Calculated properties

With HSE06, we obtain for orthorhombic B$_{4}$N$_{3}$As [Pmm2] a calculated smallest direct gap of 1.362 eV.
Calculations on S1 Se1 Te1 Zn3 [P3m1] with GW (G0W0@PBE) yield a calculated smallest direct gap of 0.841 eV.
Calculations on orthorhombic CsY$_{2}$CuS$_{4}$ [Cmcm] with PBE yield a calculated smallest direct gap of 1.068 eV.
Calculations on trigonal BiInGa$_{2}$O$_{6}$ [P$\bar{3}$m1] with PBEsol yield a calculated smallest direct gap of 1.679 eV.
Calculations on cubic HfSiO$_{4}$ [F$\bar{4}$3m] (biaxial ε$_{∥}$ = -0.75%, (001) plane) with HSE06@PBE yield a calculated smallest direct gap of 6.372 eV.
Calculations on Ruddlesden-Popper Sr$_{2}$HfO$_{4}$ with HSE03 yield a calculated smallest direct gap of 5.179 eV.
Calculations on orthorhombic TaNbO$_{5}$ [Pmn2$_{1}$] (uniaxial [010] strain of -0.5%) with LDA yield a calculated smallest direct gap of 2.505 eV.
Calculations on a two-dimensional crystal of SnS$_{2}$ (biaxial in-plane strain ε = +4%) with TPSS yield a calculated smallest direct gap of 1.884 eV.